* gaseous GaCl2(NMe3), name: dichloro(trimethylamine)gallium: binary-encounter-Bethe (BEB) theory on G0W0 levels//ωB97X-D3(BJ) (remark: not checked against measurements) electron energy at the peak of the ionization cross section 72 eV
* gaseous Me2O, name: dimethyl ether: binary-encounter-Bethe (BEB) theory on G0W0 levels//ωB97X-D3(BJ) (remark: not checked against measurements) electron energy at the peak of the ionization cross section 81 eV